CsPdO6Cl [P312] | DFT-PBEsol (remark: doubtful) | directionally averaged hole effective mass (harmonic mean) 4.801 mₑ
MgLa2CoAg [P4/mmm] | hybrid DFT (HSE06) | calculated E_gap 0.00 eV
LuAgSi [P-62m], +3.38% [1-100]/[11-20] shear strain | DFT (r2SCAN) | DOS within ~0.2 eV of EF 0.128 states/eV per atom | strain energy 4.216 meV atom⁻¹ | τ 2.119 GPa
CsRbPtC2 [P3m1] | DFT-PBEsol | frequency of the lowest Γ-point optical mode (negative values denote imaginary frequencies) 31.30 cm-1